Task: estimate the a calculation of effective masses (r2SCAN on HSE06's structure, without spin-orbit coupling) result for Lu2Sn2O7 (Imma).
Answer: splitting between the top two valence bands at the VBM 0.36 eV

Q: What does a calculation of effective masses (r2SCAN on HSE06's structure, without spin-orbit coupling) give for SnP2O7 (P21/c)?
A: The splitting between the top two valence bands at the VBM is 0.04 eV.

Q: What does a calculation of effective masses (r2SCAN on HSE06's structure, without spin-orbit coupling) give for bismuth(III) oxide (#56)?
A: The splitting between the top two valence bands at the VBM is 0.22 eV.

Task: estimate the a calculation of effective masses (r2SCAN on HSE06+D3's structure, without spin-orbit coupling) result for AlHTe (Pbca).
Answer: splitting between the top two valence bands at the VBM 0.36 eV

Task: estimate the a calculation of effective masses (r2SCAN on HSE06+D3's structure, without spin-orbit coupling) result for AlTeBr (#61).
Answer: splitting between the top two valence bands at the VBM 0.12 eV

Task: estimate the a calculation of effective masses (r2SCAN on HSE06's structure, without spin-orbit coupling) result for lithium gallate (#122).
Answer: splitting between the top two valence bands at the VBM 0.00 eV

Task: estimate the a calculation of effective masses (r2SCAN on HSE06's structure, without spin-orbit coupling) result for alpha-MgH2 (P42/mnm).
Answer: splitting between the top two valence bands at the VBM 1.79 eV